Cs2TiCl4 (space group Pnma) by r²SCAN+U (remark: the magnetic order is undecided) → total magnetic moment per atom 0.29 μ_B/atom